First-principles data

compound & symmetry & functional & result \\
\hline
Cr5Te2Se6 & C2/m & DFT-r2SCAN & states at Fermi level with spin-orbit coupling 0.31 per eV per atom \\
Hf1 Rh2 Sn1 & I4/mmm & DFT-r2SCAN & states at Fermi level with spin-orbit coupling 0.29 per eV per atom \\
Co1 Pt3 & Cmmm & DFT-r2SCAN & states at Fermi level with spin-orbit coupling 0.68 per eV per atom; cohesive energy with spin-orbit coupling 5.11 eV/atom \\
F8 Na1 Pu2 & P$\bar{1}$ & DFT-r2SCAN & states at Fermi level with spin-orbit coupling 0.68 per eV per atom \\